formula, symmetry, system, method, remark, result
"Sr,Nb-codoped polar orthorhombic ZrO₂ (Pca2₁) with 6.25% Sr and 12.5% Nb on the cation sites", -, "unstressed, one Zr₂₆Nb₄Sr₂O₆₄ SQS, uniform polarization inversion, polar → tetragonal → reversed polar", r²SCAN, not checked against measurements; the tetragonal structure is distorted, "polarization reversal barrier 24.0 meV per formula unit; energy of the switched state relative to the initial state, with the dopant sites unchanged -16.0 meV per formula unit; spontaneous polarization P_s (half the switched charge along c) 46.7 μC/cm²"
SiF₃-SiF₃ silicon cluster model with its Si-Si bond oxidized by HO₂⁻ in aqueous solution, -, "extra explicit H2O: 3, etchant: 1 mol/L, path: alternative to lowest found, mechanism: multistep oxidation", ωB97M-V/C-PCM//B3LYP-D4, this method missed its lab check, ΔG‡ at 25 °C (maximum rise in G from the reactants or any prior minimum) 34.3 kJ mol⁻¹
the gas-phase reaction [Al(SiH3)3]2 → 2 Al(SiH3)3, -, -, a collision-limit estimate on ωB97M-V//PBE0-D3(BJ), not checked against measurements, "log10 k_∞ (s⁻¹), upper bound, 200 °C 7.1; log10 k_∞ (s⁻¹), upper bound, 300 °C 9.3; log10 k_∞ (s⁻¹), upper bound, 400 °C 10.8"
2H-stacked MoTe₂ (P63/mmc) in which fluorine substitutes for 1% of the tellurium atoms (impurity density 2.6×10²⁰ cm⁻³), -, "3D bulk layered phase, charge-neutral ordered dopants, undoped r2SCAN+rVV10 cell, dopant site with only a mirror plane (m), no spin-orbit", TASK on r2SCAN+rVV10 geometries, "not checked against measurements; another form is close in energy, and other methods may prefer it", calculated average energy above E_v of the dopant-induced gap band in the majority-spin channel 0.29 eV; calculated offset from the valence band maximum to the bottom of the majority-spin in-gap dopant band 0.28 eV; calculated top of the majority-spin in-gap impurity band relative to the VBM 0.29 eV; electron occupancy of the in-gap impurity band in the majority-spin channel 100 %; F character of the majority-spin in-gap impurity band 4 %; percentage of the dopant-induced majority-spin band in the gap residing on the atoms next to fluorine 53 %
monoclinic hafnia, -, "Hf-site Mg complexed with O-site C (Mg_Hf–C_O), charge -1, spin 1/2, on the O site with 3 Hf at a mean 2.08 Å, about C1 symmetry, nucleus: Hf with 6 O at 2.08 to 2.31 Å and 1 C at 2.21 Å, 2.21 Å from the atom with the most spin", r2SCAN on HSE06 geometries, this charge is never the stable one; the isotropic part lacks core polarization, ¹⁷⁷Hf Fermi contact hyperfine interaction 6.90 MHz; axial part (A∥ − A_iso)/2 of the ¹⁷⁷Hf hyperfine tensor 1.47 MHz
amorphous Ga-Zn oxide (Ga:Zn = 1:5), -, "Zn atom (bonded to 4 O; 3.10 Å from the defect) at interstitial H (charge -1; as a hydroxyl; nearest metals Ga at 2.4 Å, Zn at 2.4 Å, Zn at 2.8 Å, Zn at 3.0 Å and Zn at 3.1 Å)", r²SCAN, "not checked against measurements; a learned potential made the glass; metals trap two of the electrons, and in HSE06 such forms are almost never as stable as charge +1; includes a lasting rearrangement of the glass; without the cell's charged background, about 0.2 eV higher per unit of positive charge; with the core hole its sign may differ", "initial-state ΔBE(Zn 1s) vs. the Zn mean in the defect-free film -0.38 eV; Zn 1s binding energy shift in the initial-state approximation, relative to the same atom without the defect -0.31 eV"
M-phase (P21/c) ZrO₂ (111) film with 6 layers of metal ions and vacuum on both sides, -, "clean surfaces, 1 substitutional La_Zr and 1 H interstitial in a 49 Å² lateral cell, dopants in the outermost cation layer", LDA on r2SCAN+rVV10 geometries, the same calculation in r2SCAN+rVV10 missed its lab check, segregation energy relative to the film center (negative if favorable) -2.407 eV per La
cubic scandia, Ia-3, "O-site N complexed with O-site N (N_O–N_O), most stable configuration of each charge state", HSE, the supercell may bias an open shell's anisotropy; it may have changed its form; not checked against measurements, "change in defect formation energy at +2% biaxial strain in the (001) plane, most favorable orientation, charge state +3, Fermi level at the VBM -169 meV"
H adsorbed at the Si termination of MnP-type RhSi(011) (b < a < c axis convention) in the presence of 8.8 pre-adsorbed I per nm², -, surface cell area 1.58 nm², rev-vdW-DF2, this method missed its lab check on clean surfaces, E_f [reference species: H₂(g)] -0.25 eV; weakening of adsorption relative to the clean surface (positive if weaker) 0.04 eV
HfO₂ on SiO₂/Si(001), -, "O vacancy (charge 0; 0.1 Å into the amorphous HfO2 from the SiO2/HfO2 interface nearest the channel's upper face; nearest its centre are Si at 1.3 Å, O at 1.7 Å and Hf at 2.1 Å) in a stack", PBEsol on HSE06 geometries, atoms' shifts narrowly missed their lab check; one small model of the interface; includes a wider rearrangement of the stack; atoms move off their sites, "defect-induced O 1s BE shift without final-state effects (one atom 2.8 Å from the defect center, lower signed value of the 2 site types there) -0.39 eV; initial-state O 1s core-electron binding energy shift (ΔCEBE) induced by the defect on one atom lying 2.8 Å from its centre, the higher in value of 2 classes at that radius -0.13 eV; defect-induced O 1s BE shift without final-state effects (one atom 2.9 Å from the defect center, lower signed value of the 2 site types there) 0.61 eV; initial-state O 1s core-electron binding energy shift (ΔCEBE) induced by the defect on one atom lying 2.9 Å from its centre, the higher in value of 2 classes at that radius 1.94 eV; defect-induced initial-state Hf 4f CLS of a single atom at 3.0 Å from the centre of the defect 0.05 eV; defect-induced initial-state O 1s CLS of a single atom at 3.0 Å from the centre of the defect 0.13 eV"
baddeleyite (zirconium dioxide), -, "O-site Se (Se_O), 3-fold Zr-coordinated O site, mean distance 2.09 Å, total magnetic moment 1 μB for q = +3 and 0 μB for q = +2", HSE, "it has rearranged away from the named sites; one charge is never the lowest (negative U); the host also self-traps holes; such barriers missed their lab check, and real ones can be far lower", "hole capture barrier E_b (classical, CCD, initial charge state q = +2) 0.06 eV; activation barrier for capture of a hole at charge +2, Marcus model 0.04 eV"
HZO, Pc, "Hf-site Sr complexed with O-site C (Sr_Hf–C_O), polar orthorhombic phase, Hf and Zr in alternate (001) planes, charge -1, spin 1/2, on the O site with 2 Hf and 1 Zr at a mean 2.11 Å, about C1 symmetry, nucleus: O with 2 Hf at 2.13 to 2.28 Å and 2 Zr at 2.18 to 2.20 Å, 2.62 Å from the atom with the most spin", HSE, -, integrated p spin density inside the atomic PAW sphere 0.020 electrons
rhombohedral Bi2Se3, R-3m, Ir on Bi's site, HSE, this method missed its lab check, stable dopant charge state q (the only one) 0.00 e
amorphous In-Ga oxide (In:Ga = 1:1), -, "O atom (bonded to 4 In; 3.12 Å from the defect) at an O vacancy holding one H (charge +1; as H on metal; the missing O was bonded to 2 In and 1 Ga; nearest metals Ga at 1.7 Å, In at 2.2 Å, In at 2.3 Å, In at 3.6 Å and In at 3.7 Å)", HSE06 on r2SCAN geometries, such values missed their lab check; a learned potential made the glass, ¹⁷O quadrupole coupling constant (C_Q) -1.93 MHz
(101) surface of α-cristobalite SiO₂ with a single-silanol density of 4.9 nm⁻², -, "etch step (*O)SiF(CH3)2 + HF(g) → *OH + SiF2(CH3)2(g) (HF breaking the last Si-O back bond), 1.63 nm² surface cell", rev-vdW-DF2//r2SCAN+rVV10, r2SCAN+rVV10 missed its lab check on barriers, reaction barrier measured from the adsorbed initial state 1.16 eV; energy of the transition state with respect to the infinitely separated reactants 0.54 eV; reverse barrier height measured from the adsorbed product state 1.02 eV
a-In–Ga–Zn–O with cation ratio In:Ga:Zn = 1:2:1, -, "Ga atom (bonded to 5 O; 3.50 Å from the defect) at interstitial H (charge -1; as a hydroxyl; nearest metals Ga at 2.4 Å, Ga at 2.5 Å, In at 3.1 Å, Ga at 3.3 Å and Ga at 3.3 Å)", r²SCAN, "not checked against measurements; a learned potential made the glass; metals trap two of the electrons, and in HSE06 such forms are almost never as stable as charge +1; includes a lasting rearrangement of the glass; without the cell's charged background, about 0.2 eV higher per unit of positive charge; with the core hole its sign may differ", "initial-state ΔBE(Ga 1s) vs. the Ga mean in the defect-free film -0.32 eV; Ga 1s binding energy shift in the initial-state approximation, relative to the same atom without the defect 0.12 eV"
a-In-Ga-O (cation ratio In:Ga = 1:2), -, "O atom (bonded to 1 In and 2 Ga at 1.86 to 2.10 Å), no defects, quench #7", r2SCAN with semicore states, such values missed their lab check; a learned potential made the glass, ¹⁷O quadrupole coupling constant (C_Q) 4.61 MHz
MoCl₅ adsorbed on the Mo(321) surface precovered with 7.2 × 10^14 CO/cm², -, surface cell area 1.11 nm², rev-vdW-DF2, "this method missed its lab check on clean surfaces; the layer rearranges into a higher form than its reference, and a lower one may exist; it may split as it lands", adsorbate binding energy (negative = attractive) -4.43 eV
zinc-blende GeSi, -, "N at an interstitial site (Nᵢ), ordered approximant, net defect charge +1 e, 1×10²⁶ defects/m³, e-ph scattering omitted", r2SCAN + T-matrix and Boltzmann transport, "this method missed its lab check on dopants that give free carriers; rough, as its electronic state depends on the k-points; the real, disordered material conducts heat much less well", LTC at room temperature with the defect modelled as massless and altering only the interatomic force constants 40.9 W/mK
C₉H₆NO⁻ binding to [Al(H₂O)₆]³⁺ in water to give [Al(C₉H₆NO)(H₂O)₄]²⁺ with release of 2 H₂O, -, "ligand, in any protonation state: 8-hydroxyquinolinate", r2SCAN-D4/SMD//B3LYP-D4 with no outer waters, the same calculation in ωB97M-V/SMD missed its lab check; the method's mean absolute error on like measurements is 10.1 log units, log10 of the stability constant at 25 °C 23.1
a-In–Ga–Zn–O with cation ratio In:Ga:Zn = 5:1:6, -, "Zn atom (bonded to 4 O; 3.64 Å from the defect) at an O vacancy (charge +2; the missing O was bonded to 2 In and 2 Zn; nearest metals Zn at 2.1 Å, In at 2.2 Å, In at 2.3 Å, Zn at 2.4 Å and Zn at 3.2 Å)", HSE06 on r2SCAN geometries, such values missed their lab check; a learned potential made the glass, ⁶⁷Zn quadrupole coupling constant (C_Q) 23.6 MHz
a-In-Zn-O (cation ratio In:Zn = 2:1), -, "O atom (bonded to 3 In and 1 Zn; 3.51 Å from the defect) at interstitial H (charge +1; as a hydroxyl; nearest metals Zn at 2.4 Å, In at 2.5 Å, Zn at 2.5 Å, In at 2.9 Å and Zn at 3.1 Å)", r²SCAN, "such values missed their lab check; a learned potential made the glass; the sign means little, as η is near 1", ¹⁷O quadrupole coupling constant (C_Q) 2.29 MHz; asymmetry η_Q of the quadrupole coupling tensor 0.93
iron monoaluminide, Pm-3m, "tensile axis ∥ [110], all other σ_ij = 0", GGA-PBEsol, the same calculation in r2SCAN missed its lab check; in r2SCAN an instability sets in before the peak, ideal strength in tension (first peak of the true stress vs. strain curve) 38.4 GPa
amorphous In-Zn oxide (In:Zn = 5:1), -, "In atom (bonded to 6 O at 2.07 to 2.36 Å), defect-free, quenched sample 4", LAK on r2SCAN geometries, "such values missed their lab check, which had only other elements; a learned potential made the glass", C_Q(¹¹⁵In) -234 MHz
β-Si₃N₄(0001) surface with 6.0 NH₂ and 6.0 NH groups per nm², -, "N atom (in NH; bonded to H, and to N of the surface; accepting an H bond from N) of reacted atomic N (turned into NH (with H from the slab, on N)), adsorption density 0.67 nm⁻²", HSE06 ΔSCF on r2SCAN+rVV10 geometries, "not checked against measurements; other products may be lower; less sure, as electrons probably drifted into a level that the hole pulls down; about the mean of a spin-split line", XPS chemical shift of N 1s vs. N bonded to 3 H in NH₃(g) -2.78 eV
"InN(0001)-(2×2)-In_ad, clean surface", -, "reaction Si2H6(g) → SiH3* + SiH3* (dissociative adsorption; SiH3 goes to the In adatom and SiH3 to the In rest atom) at an adatom and the nearest rest atom (bare In and bare In), 1.30 nm² surface cell", transition-state theory on RPBE//r2SCAN+rVV10, r2SCAN+rVV10 missed its lab check on barriers; a lower path may exist; its electronic state is in doubt, "lg(r/s⁻¹) per free surface site, gas → TS, 1 Torr, 400 °C -5.5; lg(r/s⁻¹) per free surface site, gas → TS, 1 Torr, 550 °C -4.0; lg(r/s⁻¹) per free surface site, gas → TS, 1 Torr, 700 °C -2.9"
IGZO, R3m, "cleavage along the (0001) plane, cation-ordered R3m, 1.96 Å plane separation at the cut, O outermost on one face and Ga with O on the other", r²SCAN, -, cleavage stress σ at an opening of 0.15 Å (unrelaxed) 18.4 GPa; cleavage stress σ at an opening of 0.3 Å (unrelaxed) 26.2 GPa; cleavage stress σ at an opening of 0.45 Å (unrelaxed) 28.5 GPa; cleavage stress σ at an opening of 0.5 Å (unrelaxed) 28.9 GPa; cleavage stress σ at an opening of 0.6 Å (unrelaxed) 28.2 GPa; cleavage stress σ at an opening of 0.8 Å (unrelaxed) 24.9 GPa
reaction Rh(EtCp)(cod)* → Rh(cod)* + (EtCp)* on Rh(211) precovered with 7.3 CO per nm², -, "1.78 nm² cell, cod: 1,5-cyclooctadiene", RPBE//rev-vdW-DF2, "the reactant is unbound in this method, so this means little", activation barrier relative to the adsorbed reactant 0.76 eV
bare bixbyite In2O3(111), -, "ligand transfer O* + CF4 → O-CF3* + F*, which hands F to a top In atom (originally bonded to 5 O), 1.78 nm² cell", ωB97M-V//r2SCAN+rVV10, not checked against measurements; the ligand ends on another atom, reaction energy with the separated reactants as the zero of energy -2.05 eV
zinc-blende ZnS, F-43m, "P on S's site, charge +3, atom: P with 2 S at 2.17 to 2.18 Å and 2 Zn at 2.35 to 2.47 Å, part of the defect", HSE06 ΔSCF on r2SCAN geometries, "such values missed their lab check, which had only other elements", P 2p binding energy minus that of phosphorus substituting for sulfur in charge state -1 4.83 eV
Al(C₂H₅)₃ on Al-terminated Al₃Ta(110) with 5.0 I atoms per nm² preadsorbed, -, surface cell area 1.4 nm², RPBE//rev-vdW-DF2, the same calculation in rev-vdW-DF2 missed its lab check on clean surfaces; an adsorbed state may be short-lived; it may split as it lands; it binds differently on the clean surface, weakening of adsorption relative to the clean surface (positive if weaker) 0.34 eV
"layered hexagonal (held flat) AlN with Mg on 25% of the cation sites and Hf on 25% of the cation sites, with the dopants filling adjacent basal planes in turn", -, "no external stress, supercell composition Al₂₄Mg₁₂Hf₁₂N₄₈", DFT-LDA, not checked against measurements, cell length a 3.509 Å; c-axis length 4.205 Å